Computed values

Compound	Space group	Case	Functional	Result
Sc2CdN	Cmcm	-	DFT (r2SCAN)	formation energy -1.21 eV per atom
Cu1 Ga1 Hg2 S4	No. 121	-	hybrid DFT (HSE06)	calculated band gap 1.06 eV
Nb2MoO6	P42/mnm	-	r2SCAN+rVV10	formation energy -2.60 eV per atom
Mg3 O4 V1	No. 13	-	r2SCAN+U	calculated band gap 2.68 eV
Cl3 Cu1 Mn1	No. 148	-	DFT (PBEsol)	shear modulus 7 GPa; Young's modulus 19 GPa
Sr2IrO4	I4/mmm	neutral O vacancy	DFT (r2SCAN)	change of the net moment by a vacancy 0.92 μB
PrB<sub>12</sub> (praseodymium dodecaboride)	No. 225	-	DFT (r2SCAN)	bulk modulus 220 GPa
LiNbF<sub>6</sub> (lithium hexafluoroniobate)	No. 148	-	r2SCAN+rVV10	formation energy -3.40 eV per atom
B1 Fe3 Ga1 (001) surface	No. 12	-	DFT (r2SCAN)	adsorption energy of H by r2SCAN -0.20 eV; adsorption energy of O by r2SCAN -0.43 eV; adsorption energy of H less that of O by r2SCAN 0.23 eV
Se1 Zr5 (201) surface	No. 12	-	DFT (r2SCAN)	surface energy 1.18 J/m²
In1 La2 Tl1 (110) surface	No. 123	-	DFT (r2SCAN)	surface energy 0.81 J/m²
Hg3 Mg8 Os1 S12 (001) surface	No. 1	-	DFT (r2SCAN)	surface energy 0.47 J/m²
(H3O)4HfTaF12	P-1	-	hybrid DFT (HSE06)	calculated band gap 2.42 eV
MgNi2Sb	Fm-3m	(110) surface	DFT (r2SCAN)	adsorption energy of whole NH3 in r2SCAN -1.01 eV
Ca3 Ir1	No. 62	-	DFT (r2SCAN)	shear modulus 20 GPa; Young's modulus 52 GPa
spinel zinc gallate	-	-	the study of doping limits (r2SCAN, against HSE06's band edges)	n-type doping limit below the conduction-band bottom -0.42 eV; p-type doping limit above the valence-band top 2.05 eV
Hg8Zn3ReTe12	P1	(010) surface	r2SCAN+rVV10	surface energy 0.32 J/m²
NiRh14	P42/mnm	(001) surface	DFT (r2SCAN)	surface energy 1.97 J/m²
Al2 Mg1 N4 Si1	No. 31	-	the Bethe-Salpeter equation (on r2SCAN's bands)	binding energy of the lowest singlet exciton by the Bethe-Salpeter equation 0.245 eV; height of the first bright exciton above the lowest singlet 0.000 meV; separation of the lowest singlet from the first that isn't dark 0.000 meV; total oscillator strength of the first bright exciton 1.03 per nm³; best-polarised oscillator strength of the first bright exciton 3.1 per nm³; height of the lowest singlet exciton above the lowest triplet 31.9 meV
GaAl7O12	R-3	interstitial Zn	the study of a defect (r2SCAN, against HSE06's band edges)	defect's formation energy in mid-gap, under the growth that favours it 4.77 eV; interstitial's formation energy in mid-gap, from its element 4.39 eV
Cr1 Lu8 O24 Y7 (01-12) surface	No. 164	-	DFT (r2SCAN)	surface energy 1.88 J/m²
MgB<sub>7</sub> (magnesium heptaboride)	No. 74	-	DFT (r2SCAN)	magnetic moment 0.00 μB per atom
FeB<sub>2</sub> (iron diboride)	No. 62	-	DFT (PBEsol)	formation energy -0.39 eV per atom
Ruddlesden–Popper NaNdTiO<sub>4</sub>	No. 113	neutral missing O atom, in the oxygen-rich limit	DFT (r2SCAN)	formation energy 6.00 eV